{"compound": "RuV7", "space_group": "I4/mmm", "method": "r2SCAN+rVV10", "V/N [A^3/atom]": 13.1}
{"compound": "AgCl6Na2Rh", "space_group": "Fm-3m", "method": "OFR2", "electron band mass [m₀]": 0.44}
{"compound": "ZnSe", "space_group": "P63/mmc", "method": "WC", "density of states N(E) averaged over approximately EF ± 0.2 eV [states/eV per atom]": 0.160, "average vF [10⁵ m/s]": 3.390}
{"compound": "As2Ba3S8", "space_group": "P-3m1", "system": "+0.75% (0001) biaxial strain", "method": "r2SCAN", "onset energy of strong light absorption (abs. coeff. 10/μm) [eV]": 3.396, "spectral reflectance at 589 nm [%]": 18.88, "589 nm refractive index": 2.536, "Im(ñ) at 589 nm": 0.035, "193 nm refractive index": 2.340, "Im(ñ) at 193 nm": 1.690}
{"compound": "Sc2CuAgO4", "space_group": "C2/m", "system": "at 3 GPa", "method": "PBEsol", "V/N [A^3/atom]": 12.8}
{"compound": "MgO3Ti", "space_group": "I4/m", "method": "SevenNet-0 (machine-learned potential)", "min. optical phonon freq. at Γ (imag. as negative) [cm⁻¹]": 63.08}
{"compound": "Al3PtY4", "space_group": "Pmm2", "system": "(010)-plane biaxial strain: -4.5%, cell clamped out of plane", "method": "r2SCAN", "density of states N(E) averaged over approximately EF ± 0.2 eV [states/eV per atom]": 0.749, "strain energy Es [meV per atom]": 55.22, "average in-plane normal stress (+ tensile, − compressive) [GPa]": -8.990}
{"compound": "AgNi2S4", "space_group": "P2/m", "method": "MACE-MPA-0 (machine-learned potential)", "G_Hill [GPa]": 19.51, "E_VRH [GPa]": 54.03, "isotropic Poisson ratio (VRH)": 0.385, "polycrystalline longitudinal sound velocity [km s⁻¹]": 4.663, "isotropic aggregate VS [km s⁻¹]": 2.020, "θD from the mean sound velocity [K]": 261.5}
{"compound": "perovskite KNiF3", "space_group": "Pm-3m", "experimental value": "ordered moment = 1.9 μB (perovskite, for Ni, neutron diffraction)", "method": "LAK", "maximum site-projected spin moment [μB]": 1.727}
{"compound": "Ba2PrRuO6", "space_group": "P4/mmm", "system": "+1.5% uniaxial strain along [100]", "method": "MACE-MPA-0 (machine-learned potential)", "V/N [A^3/atom]": 16.5}
{"compound": "AlIn8", "space_group": "I4/mmm", "method": "PET-OMat-S (machine-learned potential)", "single-crystal elastic constant C11 [GPa]": 56.25, "single-crystal elastic constant C12 [GPa]": 30.00, "single-crystal elastic constant C13 [GPa]": 36.05, "single-crystal elastic constant C33 [GPa]": 43.52, "single-crystal elastic constant C44 [GPa]": 15.65}
{"compound": "BiF3", "space_group": "Cmcm", "method": "GW (G0W0 from r2SCAN)", "onset energy of strong light absorption (abs. coeff. 10/μm) [eV]": 7.588, "Im(ñ) at 589 nm": 0.000}
{"compound": "AlLa4Zn2", "space_group": "R-3m", "method": "r2SCAN+SOC", "E_f [eV atom⁻¹]": -0.24}
{"compound": "Au2HfSSe2", "space_group": "C2/m", "method": "r2SCAN", "optical transition energy (median) [eV]": 3.799}
{"compound": "As3Mo2", "space_group": "C2/m", "system": "-1.6% (001) biaxial strain", "method": "r2SCAN", "largest Mo–ligand distance in the first coordination shell [Å]": 3.260, "strain component in the direction normal to (001) [%]": 0.815}
{"compound": "CoFeLa", "space_group": "Imma", "system": "constrained to the ScFeCo lattice", "method": "PBEsol+DMFT", "maximum dynamically screened moment of a d shell in the paramagnetic state [μB]": 1.277, "instantaneous d-shell moment (maximum over sites) [μB]": 2.090, "mass enhancement factor": 2.315}
{"compound": "vacancy-ordered double perovskite Br6Rb2Se", "method": "PET-MAD-S 1.6 (machine-learned potential)", "G_Hill [GPa]": 5.99, "E_VRH [GPa]": 15.56, "single-crystal elastic constant C11 [GPa]": 17.25, "single-crystal elastic constant C12 [GPa]": 10.76, "single-crystal elastic constant C44 [GPa]": 9.02, "isotropic Poisson ratio (VRH)": 0.299}
{"compound": "CaH3Li", "space_group": "Pm-3m", "method": "PBEsol+D3(BJ)", "static εr": 18.1}
{"compound": "AgCu2S8Sn3", "space_group": "R-3m", "method": "r2SCAN", "calculated E_gap [eV]": 0.00}
{"compound": "As4Hf3Rh4Ti", "space_group": "Pm", "method": "HSE06", "E_f [eV atom⁻¹]": -1.19}
{"compound": "Cu3Se2Te2V", "space_group": "Cmm2", "system": "ordered P1 structure", "method": "r2SCAN", "relative energy E_rel (reference: Cmm2 ordering) [meV per atom]": 0.006}
{"compound": "CoFe3Ni4", "space_group": "P4/mmm", "method": "PET-OMat-S (machine-learned potential)", "V/N [A^3/atom]": 11.1}
{"compound": "GeHgLi2S2Se2", "space_group": "Fmm2", "system": "(001)-plane biaxial strain: +2%, cell clamped out of plane", "method": "HSE06", "calculated smallest valence-to-conduction band gap at the same k-point [eV]": 2.000, "strain energy Es [meV per atom]": 5.367, "average in-plane normal stress (+ tensile, − compressive) [GPa]": 1.792}
{"compound": "C6H4F8N2O6", "space_group": "P-1", "system": "+1.6% biaxial strain in the (100) plane", "method": "HSE06+D3", "calculated E_gap [eV]": 6.37}